Simulation summary

NaCo2As2 (space group I4/mmm) by r²SCAN => density 5.68 g/cm3, signed distance to the hull of all other phases (positive above) -5 meV atom⁻¹, cohesive energy per atom 3.56 eV/atom, total density of states (TDOS) at E_F 0.39 per eV per atom
LaSCl (space group F-43m), (111) surface by r2SCAN+rVV10 (remark: may be polar) => specific surface energy 0.65 J m⁻²